crystal	space group	system	theory	result
MgCdZr2Zn2	Imma	-	DFT-PBEsol	atomic volume 18.8 A^3/atom
AlB$_{4}$N$_{4}$P	#160	-	HSE12s	calculated minimum direct band gap 2.464 eV
CdMgSSe	#160	-0.75% biaxial strain in the (0001) plane	r2SCAN+rVV10+SOC	calculated minimum direct band gap 1.548 eV
LuGa3Al2	P-3m1	-	DFT-r2SCAN	intrinsic resistivity at 300 K 15.0 μΩ cm
AgCdTa	#129	-	DFT-PBEsol	mass density 12.47 g/cm^3; average nearest-neighbor distance ⟨d$_{NN}$⟩ 2.838 angstrom; cell parameter a 2.838 angstrom; lattice constant c 13.27 angstrom; mean distance between the cadmium site and the 12 closest atoms 2.949 angstrom
F$_{2}$FrK	#166	-2.4% biaxial strain in the (0001) plane	DFT-r2SCAN	cell parameter a 3.959 angstrom; lattice constant c 20.48 angstrom; mass density 5.378 g/cm^3; average nearest-neighbor distance ⟨d$_{NN}$⟩ 2.785 angstrom; distance from francium to the closest atom in its first coordination shell 3.009 angstrom; longest Fr–X distance (X = first-shell neighbor) 3.009 angstrom
Al$_{2}$InN$_{4}$Sc	#115	+1.2% biaxial strain in the (100) plane	DFT-r2SCAN	lowest Γ-point phonon frequency excluding acoustic modes (imaginary reported as negative) 119.1 1/cm; average κ$_{L}$ at 300 K 62.89 W/(m K); κ$_{ph}$(300 K) perpendicular to the c axis 81.20 W/(m K); c-axis lattice thermal conductivity at 300 K 26.27 W/(m K); direction-averaged lattice contribution to the thermal conductivity at 300 K with every element isotopically pure 63.11 W/(m K)
S$_{3}$TeZr$_{4}$	#25	-	DFT-PBEsol	E$_{form}$ -1.48 eV/atom
Ti2Nb3	R-3m	-	DFT-PBEsol	calculated VBM–CBM gap 0.00 eV
BiCa$_{2}$O$_{6}$Sc	#146	+2.25% shear strain between [0001] and [11-20]	QSGW	calculated VBM–CBM gap 5.18 eV
CuRh$_{3}$	#139	on the lattice of IrRh3	optB88-vdW	electronic density of states near the Fermi level (within about 0.2 eV) 1.307 states/eV per atom; average v$_{F}$ 2.919 10⁵ m/s
Pt$_{4}$S$_{3}$Se$_{5}$	#156	-	rVV10	elastic modulus C$_{33}$ 37.87 GPa; elastic modulus C$_{44}$ 27.95 GPa; VRH Poisson's ratio 0.246